DFT results

formula	symmetry	functional	remark	result
In2GeCl2Br2	Immm	SCAN+rVV10	-	formation energy from the elements -0.86 eV per atom
AuCuLiPSe₄	I4̄	MACE-MPA-0 (machine-learned potential)	doubtful: the cell and its end members may not have kept one structure	AuCu₂PSe₄–AuLi₂PSe₄ mixing energy (I4̄2m endmembers as reference) -0.406 meV per atom